Within r2SCAN+rVV10//rev-vdW-DF2, the formation of CH3O* and H* from CH3OH* on the Ru(0001) slab with Cp preadsorbed at a surface density of 1.9 nm⁻² (1.59 nm² cell) (remark: the same calculation in rev-vdW-DF2 missed its lab check on clean surfaces' barriers; any barrier to entering the layer is left out) is found to have a TS energy vs. gas-phase reactant of -0.22 eV.